{"formula": "Al4PAsSb2", "sg": "Cm, monoclinic", "case": "(010) slab, 4.1 Å film", "xc": "HSE06", "EA [eV]": 3.5}
{"formula": "InGa3TeSe3", "sg": "P3m1, trigonal", "case": "I replacing Te (I_Te), 1 in 4", "xc": "r2SCAN+D3(BJ)", "theoretical widest band gap in the vicinity of the Fermi level [eV]": 0.835, "theoretical gap between the highest occupied and lowest unoccupied levels [eV]": 0.000}
{"formula": "TiCoPtAl", "sg": "I-4m2, tetragonal", "case": "Zr replacing Ti (Zr_Ti), 1 in 8", "xc": "r²SCAN", "a [Å]": 3.949, "lattice constant c [Å]": 7.060, "average bond length at the dopant site (12 nearest neighbors) [Å]": 2.752, "volume change per atom [%]": 1.502}
{"formula": "LaY2Sc2", "sg": "P4/mbm, tetragonal", "case": "(100) slab, 9.1 Å film", "xc": "HSE06", "work function Φ [eV]": 3.3}
{"formula": "Ru3CuAl4", "sg": "P4/mmm", "case": "Zn substituting for Al, 12.5% Zn", "xc": "r²SCAN", "average DOS within approximately ±0.4 eV of the Fermi level [states/eV per atom]": 0.452}
{"formula": "TmAl2", "sg": "Fd-3m", "xc": "HSE06", "average DOS within approximately ±0.4 eV of the Fermi level [states/eV per atom]": 1.309, "DOS spin polarization near EF [%]": -65.97, "largest on-site spin moment [μB]": 1.611}
{"formula": "MgMoO4 (magnesium molybdate)", "sg": "Cmcm, orthorhombic", "case": "neutral vacant Mo site (Va_Mo), 36-atom cell, from the pure elements", "xc": "LDA", "remark": "doubtful: it includes the strain energy of another functional's geometry", "E_f [eV]": 12.4}
{"formula": "Sc4BiTe2S", "sg": "Pmmm, orthorhombic", "xc": "PET-OMat-S (machine-learned potential)", "arithmetic mean of the Voigt and Reuss shear moduli [GPa]": 29.56, "Young's modulus (Voigt–Reuss–Hill average) [GPa]": 77.22, "Γ-point frequency of the computational cell's topmost phonon branch [cm⁻¹]": 271.4, "Poisson's ratio νH in the Hill approximation": 0.306, "polycrystalline longitudinal elastic wave velocity vl [km/s]": 4.267, "shear sound speed (polycrystalline) [km/s]": 2.255}
{"formula": "Ti2TaAlIr4Co8", "sg": "Fmm2, orthorhombic", "xc": "GAM", "magnetic moment [Bohr magnetons per atom]": 0.6}
{"formula": "α-copper indium diselenide", "case": "Ni replacing Cu (Ni_Cu), 1 in 8", "xc": "HSE12s", "theoretical widest band gap in the vicinity of the Fermi level [eV]": 0.760, "theoretical gap between the highest occupied and lowest unoccupied levels [eV]": 0.760, "net spin magnetic moment per cell [μB]": 1.001, "largest on-site spin moment [μB]": 0.960, "measured": "undoped CuInSe2 (chalcopyrite, I-42d): band gap 1.04 eV"}
{"formula": "Mn2GeO4 (manganese orthogermanate)", "case": "(010)-cut slab, about 14 Å thick, with Zn for the outermost Mn", "xc": "HISS", "largest on-site spin moment [μB]": 4.363}
{"formula": "RhAuCu2", "sg": "P4/mmm, tetragonal", "case": "(110) slab, 7.8 Å film", "xc": "TM", "work function Φ [eV]": 5.0}